Calculated properties

## amorphous InGaZnO4 (cooled at 270 K/ps), Zn atom (bonded to 5 O; to 4 O without the defect; 3.69 Å from the defect) at an O vacancy (charge 0; the missing O was bonded to 1 In, 1 Ga and 2 Zn; nearest metals Zn at 1.7 Å, Zn at 1.7 Å, Ga at 1.7 Å, In at 2.4 Å and In at 3.4 Å)
r²SCAN results
remark: such values missed their lab check; a learned potential made the glass; includes a lasting rearrangement of the glass
zinc-67 quadrupolar coupling C_Q: -34.9 MHz
asymmetry parameter of the nuclear quadrupole interaction: 0.83

## bare Ru(0001), tetrakis(dimethylamido)hafnium adsorbed on a full inhibitor layer of 1,3-dimethylimidazol-2-ylidene (bound by IMe → C5H7N2* + ½ H2; 3.8 per nm²), 1.57 nm² cell, gas at 10 Pa
transition-state theory on rev-vdW-DF2//r²SCAN+rVV10 results
remark: not checked against measurements; with estimated vibrations
log₁₀ of the equilibrium fractional surface coverage of the undissociated molecule at 250 °C, reactions excluded: -10.4

## a-HfO<sub>2</sub> with F coverage of 6.7 nm⁻², surface O atom (bonded to 3 Hf; 2.7 Å below the surface's top heavy atom; one of 12 alike)
r²SCAN on r²SCAN+rVV10 geometries results
remark: one small patch, and a learned potential made the glass; the surface is metastable, as it has a lower form
ground-state QTAIM charge of O: -1.30 e
Q<sub>Bader</sub> of O (final state, incl. core-hole charge): -0.78 e
initial-state O 1s CLS range over like atoms (max − min): 0.66 eV

## amorphous In-Zn oxide (In:Zn = 5:1), O atom (bonded to 3 In; 2.92 Å from the defect) (the higher in coupling of 2 such) at interstitial H (charge -1; as H on metal; nearest metals In at 1.8 Å, In at 2.6 Å, In at 2.7 Å, In at 3.0 Å and In at 3.1 Å)
r²SCAN results
remark: such values missed their lab check; a learned potential made the glass; usually not the lowest form at this charge
¹⁷O quadrupole coupling constant (C_Q): 4.70 MHz
asymmetry parameter of the nuclear quadrupole interaction: 0.55

## low quartz (SiO<sub>2</sub>), Au<sub>Si</sub>, charge 0, spin 1/2, about C1 symmetry, nucleus: O with 1 Si at 1.61 Å and 1 Au at 1.92 Å, part of the defect, 2.64 Å from the atom with the most spin
HSE results
Fermi contact hyperfine coupling a<sub>iso</sub> of ¹⁷O: -2.02 MHz
anisotropic ¹⁷O hyperfine coupling constant b (A∥ = a + 2b): -1.85 MHz
¹⁷O nuclear quadrupole coupling e²Qq/h: -8.50 MHz
nuclear quadrupole coupling asymmetry η: 0.51
local spin population from Voronoi analysis: 0.004 electrons
PAW-sphere p spin population of the atom: 0.005 electrons

## free-standing 1T-HfS<sub>2</sub> monolayer with Te at the S site
dielectric-dependent range-separated hybrid r²SCAN results
remark: such values missed their lab check
trap level E<sub>t</sub> − E<sub>v</sub> (+2/0): 0.53 eV
trap depth E<sub>c</sub> − E<sub>t</sub> (+2/0): 2.52 eV
ε(+2/0) vs. vacuum: -6.96 eV

## amorphous 3:1:2 indium-gallium-zinc oxide, In atom (bonded to 6 O; 3.73 Å from the defect) at interstitial H (charge -1; as H on metal; nearest metals Zn at 1.6 Å, Zn at 1.7 Å, Ga at 3.1 Å, In at 3.3 Å and In at 3.3 Å)
LAK on r²SCAN geometries results
remark: such values missed their lab check, which had only other elements; a learned potential made the glass; usually not the lowest form at this charge; the sign means little, as η is near 1
¹¹⁵In quadrupole coupling C_Q (eQV_zz/h): -153 MHz

## Al<sub>2</sub>Ru<sub>3</sub>La<sub>5</sub> (space group #199), r²SCAN geometry
PBEsol + Boltzmann transport with a constant relaxation time results
remark: the same calculation in r2SCAN missed its lab check on Hall coefficients for a constant mean free path
ordinary R<sub>H</sub> (295 K, B → 0): 2.24 ×10⁻¹⁰ m³/C

## 4H-SiC (space group P63mc), Ga on Si's site, on the 2b site with 4 C neighbours at a mean 1.89 Å, with the pure elements as reservoirs
HSE results
remark: not checked against measurements
ΔH<sub>f</sub> (E<sub>F</sub> = E<sub>VBM</sub> + E<sub>g</sub>/2): 1.75 eV
equilibrium charge state for a mid-gap Fermi level: -1 e
defect formation energy ΔH<sub>D</sub>,q (q = 0, E<sub>F</sub> = E<sub>V</sub>): 2.98 eV
defect formation energy ΔH<sub>D</sub>,q (q = -1, E<sub>F</sub> = E<sub>V</sub>): 3.31 eV

## Al<sub>3</sub>Pd<sub>2</sub> (space group #164), off-center C_Pd
RPBE + defect scattering theory results
remark: not checked against measurements
direction-averaged residual resistivity per atomic percent in the dilute limit: 33.6 μΩ cm per at.%

## gaseous SiH2(SMe2), name: (dimethyl sulfide)dihydridosilicon
PBE0-D3(BJ)//ωB97X-D3(BJ) results
remark: not checked against measurements
vertical ionization energy: 7.48 eV
IE_ad: 6.85 eV
EA (adiabatic, anion made up of loosely associated fragments): 0.24 eV
vertical detachment energy of the anion (weakly bound fragments): 1.53 eV

## isolated neutral Ar–Ar diatomic system, lowest-energy state found, zero impact parameter, as a function of c.m. collision energy
scalar-relativistic r²SCAN results
remark: this method missed its lab check on noble gases' repulsion below 80 eV
r<sub>min</sub> at 1 eV: 2.432 Å
r<sub>min</sub> at 3 eV: 2.119 Å
r<sub>min</sub> at 10 eV: 1.746 Å
r<sub>min</sub> at 30 eV: 1.364 Å
r<sub>min</sub> at 100 eV: 0.986 Å
r<sub>min</sub> at 300 eV: 0.717 Å

## reaction 3 Ir(CH2CHCH2)3(g) + 10 SiH2I2(g) → Ir3Si5(s) + 5 SiI4(g) + 9 CH3CHCH2(g) + 11/2 H2(g)
rev-vdW-DF2 results
remark: this method missed its lab check, putting depositions too far uphill
electronic energy change of the reaction, ΔE: -12.57 eV
reaction free energy at 200 °C with each gas at 1 bar: -16.31 eV
reaction free energy at 300 °C with each gas at 1 bar: -17.15 eV
reaction free energy at 400 °C with each gas at 1 bar: -17.99 eV

## AlMe2Cl adsorbed on β-Si3N4(10-10) with 4.5 NH2 and 4.5 NH per nm², coverage 0.76 per nm², intact
r²SCAN+rVV10 results
remark: not checked against measurements; counts from the monomer, though the vapour can be largely dimers
E<sub>ad</sub> (negative values indicate attraction to the surface): -1.97 eV

## reaction Al(C2H5)2(dmap)* → Al(C2H5)(dmap)* + C2H5* on Al-terminated θ-CuAl2(001), dmap: 1-dimethylamino-2-propoxide
optB88-vdW//rev-vdW-DF2 results
remark: this method puts whole depositions too far uphill
ΔE<sub>rxn</sub> (species adsorbed separately): -0.15 eV

## bare Rh(111), surface Rh atom (bonded to 9 Rh, and to N of the adsorbate; 0.1 Å above the adsorbate-free surface's top heavy atom) beside intact adsorbed HNMe2, coverage 1.01 per nm²
RPBE ΔSCF on r²SCAN+rVV10 geometries results
remark: its lab check passed, but had no case like this
Rh 3d5/2 XPS peak position on a Fermi-referenced binding-energy scale calibrated with one measured line: 307.13 eV
Rh 3d5/2 CLS relative to the substrate component: -0.09 eV

## CuZr<sub>4</sub>P (space group #124), r²SCAN geometry
r²SCAN + Boltzmann transport with a constant relaxation time results
remark: this method missed its lab check on Hall coefficients for a constant mean free path
weak-field ordinary Hall coefficient at 295 K with the magnetic field along the a axis: 0.232 ×10⁻¹⁰ m³/C
low-field ordinary R<sub>H</sub> (295 K, H ∥ c): 1.45 ×10⁻¹⁰ m³/C
directional mean of the ordinary Hall coefficient for ω<sub>cτ</sub> ≪ 1 at 295 K (R<sub>H</sub> < 0 for electrons): 0.638 ×10⁻¹⁰ m³/C

## the aqueous cleavage of the Si-O bond of Si(OSiH3)2(CH3)-OSiH3 (a cluster model of a low-k organosilicate) by water (helped by NH3), 3 further explicit waters, etchant at 1 mol/L, associative path
ωB97M-V/SMD//B3LYP-D4 results
remark: this method missed its lab check
gas-phase electronic component of the free-energy barrier at 25 °C: -23.5 kJ mol⁻¹
implicit-solvent correction to the activation free energy at 25 °C: 16.7 kJ mol⁻¹
ΔZPE‡ at 25 °C: 16.6 kJ mol⁻¹
ΔH<sub>therm</sub> contribution to ΔG‡(25 °C): -5.9 kJ mol⁻¹
entropy term (-TΔS) of the free energy barrier at 25 °C: 71.1 kJ mol⁻¹

## amorphous In-Zn-O with In:Zn = 1:2, Zn atom (bonded to 4 O; 2.35 Å from the defect) at interstitial H (charge +1; as a hydroxyl; nearest metals Zn at 2.3 Å, Zn at 2.4 Å, In at 2.4 Å, Zn at 2.4 Å and In at 2.8 Å)
HSE06 on r²SCAN geometries results
remark: such values missed their lab check; a learned potential made the glass
zinc-67 quadrupolar coupling C_Q: 23.9 MHz

## gaseous GaI, name: gallium monoiodide
ωB97M-V//ωB97X-D3(BJ) results
I 5p character of the orbital vacated on vertical ionization: 55 %
Ga 4s character of the orbital vacated on vertical ionization: 27 %
Ga 4p character of the orbital vacated on vertical ionization: 15 %
√⟨r²⟩ of the orbital emptied upon vertical ionization: 2.1 Å

## TiN(111) slab with NH groups filling all the positions that would continue the N sublattice, reaction N-H* + Ru(EtCp)2 → N-Ru(EtCp)* + EtCpH (Ru(EtCp)2 = bis(ethylcyclopentadienyl)ruthenium), surface cell area 0.93 nm², p = 10 Pa
transition-state theory on r²SCAN+rVV10 results
remark: this method missed its lab check on sticking probabilities; a structure isn't fully relaxed; crowded by its periodic images; the path was followed in a higher electronic state
log10 of the site-normalised net rate (s⁻¹) at 150 °C, parallel reactions not considered: -25.4
log10 of the site-normalised net rate (s⁻¹) at 250 °C, parallel reactions not considered: -20.5
log10 of the site-normalised net rate (s⁻¹) at 350 °C, parallel reactions not considered: -17.2
log10 of the site-normalised net rate (s⁻¹) at 450 °C, parallel reactions not considered: -14.7

## ScAl7N8 (space group Cm), Zn on Sc's site, an ordered alloy
r²SCAN results
Q<sub>Bader</sub>(Zn), q = -1: 1.08 e

## subsurface interstitial C under the Pd(100) surface, 1.6 C atoms/nm², most stable site 2.15 to 4.3 Å deep
r²SCAN+rVV10 on rescaled rev-vdW-DF2 geometries results
remark: the same calculation in rev-vdW-DF2 missed its lab check on pure metals
carbon absorption energy from CH<sub>4</sub> gas with release of 2 H<sub>2</sub> to the gas phase (positive = endothermic): 1.60 eV
energy relative to adsorbed C: 0.76 eV

## sinoite (Si<sub>2</sub>N<sub>2</sub>O), P<sub>Si</sub>, charge -2, spin 1/2, about C1 symmetry, nucleus: Si with 1 O at 1.62 Å and 3 N at 1.72 to 1.74 Å, 2.74 Å from the atom with the most spin
PBEsol on HSE06 geometries results
remark: this charge is never the stable one; the isotropic part lacks core polarization
isotropic hyperfine constant a(²⁹Si): -13.3 MHz
anisotropic ²⁹Si hyperfine constant b (A∥ = a + 2b): -0.91 MHz